DFT results

Within DFT-r2SCAN, Y2Cu4Bi5 (I4/mmm) (lattice parameters set to Y2Cu4Sb5 values) is found to have an electronic density of states near the Fermi level (within about 0.4 eV) of 0.273 states/eV per atom.